A Zn atom (with a share of the trapped electrons; neighbours O at 2.02, 2.03 and 2.16 Å; nearest metal Zn at 2.34 Å; 2.7 Å from the defect) at interstitial H (charge -1; as a hydroxyl; nearest metals Zn at 2.4 Å, Zn at 2.4 Å, Zn at 2.4 Å, Zn at 2.7 Å and Ga at 2.9 Å) in a-Ga-Zn-O (cation ratio Ga:Zn = 1:2) was studied in r2SCAN ΔSCF (remark: not checked against measurements; a learned potential made the glass; it may ionize in a larger cell; metals trap two of the electrons, and in HSE06 such forms are almost never as stable as charge +1; includes a lasting rearrangement of the glass; without the cell's charged background, about 0.2 eV higher per unit of positive charge), where its core-level Zn 2p binding-energy shift (relative to its element's mean in the defect-free film) equals -0.32 eV.
A Zn atom (neighbours O at 1.93, 1.94, 2.00 and 2.00 Å; nearest metal Ga at 3.00 Å) in a-In–Ga–Zn–O with cation ratio In:Ga:Zn = 1:4:1 (pristine, quenched model 4) was studied in LAK ΔSCF on r2SCAN geometries (remark: not checked against measurements; a learned potential made the glass), where its core-level Zn 2p binding-energy shift (relative to its element's mean in the defect-free film) equals -0.29 eV.